LDA gives SnGaNi (F-43m, no. 216) an electronic density of states near the Fermi level (within about 0.4 eV) of 0.369 states/eV per atom.